Computed values

Cd$_3$ZnS$_3$Te (P3m1), +1.5% isotropic strain within the (0001) plane
functional: PBE0
calculated smallest direct gap: 1.356 eV

Mg4GeSe3S2 (Cm)
functional: DFT-LDA
volume: 19.0 Å³ per atom

Rb2LiRhBr6 (P-3m1)
functional: rSCAN
calculated band gap: 1.78 eV

PbTe$_2$ (I4/mcm), +6.75% shear deformation between [110] and [001]
functional: DFT (PBEsol)
remark: without LO-TO splitting
top optical phonon: 167 cm⁻¹